Calculated properties

DFT-HSE06 gives a ZrIn2Al(100) slab (I4/mmm) (d_slab = 6.2 Å) an E_vac − E_F of 4.21 eV.
DFT-r2SCAN gives a CuSn2(111) slab (Fm-3m) (d_slab = 7.4 Å) (remark: doubtful) an E_vac − E_F of 4.22 eV.